First-principles data

Q: What does r2SCAN meta-GGA give for orthorhombic NaCdVO4 (space group Cmcm)?
A: The energy above the convex hull is 0.0 meV/atom, the E_coh per atom is 4.80 eV per atom and the density is 4.44 g cm⁻³.

Task: estimate the r2SCAN + SOC result for orthorhombic osmium ditelluride (OsTe2) (space group Pnnm) (remark: The undoped crystal's own electrons and holes change the coefficient by 10 μV/K or more up to 10¹⁹ per cm³ at 900 K, and the second set's often at heavier doping and lower temperature too. Those values hang on the gap, and on giving electrons and holes the same relaxation time. r2SCAN usually makes a gap too narrow. HSE06 gives these bands a gap of 1.07 eV).
Answer: Seebeck coefficient S (undoped, DOS scattering, 600 K) -220 μV K⁻¹ and Seebeck coefficient S (undoped, DOS scattering, 900 K) -205 μV K⁻¹